Simulation summary

1. wurtzite zinc(II) oxide, [0001]–[11-20] shear strain: +1.5%: DFT (PBEsol) energy relative to the unstrained cell 0.306 meV/atom, shear stress 0.544 GPa
2. Fr2AgGaF6 (Fm-3m), -0.75% biaxial strain in the (111) plane: r2SCAN meta-GGA energy relative to the unstrained cell 0.479 meV/atom, mean in-plane stress, positive in tension -0.585 GPa
3. ScZrTaO6 (P4_2nm), under biaxial strain of +2.4% in the (001) plane, other dimensions fixed: DFT (PBEsol) (remark: doubtful: two programs disagree under PBEsol) energy relative to the unstrained cell 17.95 meV/atom
4. Zr2N2Se (P6_3/mmc), under biaxial strain of +1% in the (0001) plane, other dimensions fixed: PET-OMAD-S+D3(BJ) (machine-learned potential) energy relative to the unstrained cell 3.602 meV/atom, mean in-plane stress, positive in tension 3.909 GPa
5. LaCu2Ga3 (P6/mmm), -1.6% biaxial strain in the (10-10) plane: HSE06 hybrid DFT (remark: doubtful) energy relative to the unstrained cell 4.117 meV/atom
6. MgZnO2 (R-3m), [0001]–[11-20] shear strain: +5.4%: mBEEF energy relative to the unstrained cell 7.349 meV/atom, shear stress 4.244 GPa
7. Mg3ZnO4 (Pm-3m), uniaxial strain ε = -3% along [111]: DFT (PBEsol) energy relative to the unstrained cell 8.505 meV/atom, uniaxial stress, positive in tension -9.049 GPa
8. Sn3SiGe4 (Cm), uniaxial strain ε = +3% along [001]: PET-OMat-S (machine-learned potential) energy relative to the unstrained cell 5.125 meV/atom, uniaxial stress, positive in tension 1.976 GPa
9. SnGeSi6 (P-42m), +2.4% equibiaxial strain in (001): r2SCAN meta-GGA energy relative to the unstrained cell 11.95 meV/atom, mean in-plane stress, positive in tension 3.536 GPa
10. Cu2GeS2Te (Imm2), uniaxial strain ε = -1% along [010]: r2SCAN meta-GGA energy relative to the unstrained cell 0.677 meV/atom, uniaxial stress, positive in tension -1.051 GPa
11. Al3NPAs (Imm2), uniaxial strain ε = +0.5% along [010]: PET-OMat-S (machine-learned potential) energy relative to the unstrained cell 0.206 meV/atom, uniaxial stress, positive in tension 0.753 GPa
12. ScSbSe (P4/nmm), +4.5% uniaxial strain along [001]: DFT-LDA (remark: doubtful) energy relative to the unstrained cell 15.27 meV/atom
13. potassium aurate (KAuO2) (Cmcm), under biaxial strain of +1.5% in the (001) plane, other dimensions fixed: optB88-vdW energy relative to the unstrained cell 1.921 meV/atom, mean in-plane stress, positive in tension 1.046 GPa
14. TeSe2 (R-3m), +1% equibiaxial strain in (0001): CHGNet 0.3.0+D3(BJ) (machine-learned potential) (remark: doubtful: it relaxed to a cell whose proportions differ from the given one's by over 8%) energy relative to the unstrained cell 0.504 meV/atom, mean in-plane stress, positive in tension 0.270 GPa
15. Sr2ZnTe2F2 (P-4m2), +3.6% equibiaxial strain in (100): DFT-LDA energy relative to the unstrained cell 18.84 meV/atom, mean in-plane stress, positive in tension 3.531 GPa
16. GeSi2C3 (Cm), under biaxial strain of +2% in the (001) plane, other dimensions fixed: r2SCAN meta-GGA energy relative to the unstrained cell 13.55 meV/atom, mean in-plane stress, positive in tension 9.297 GPa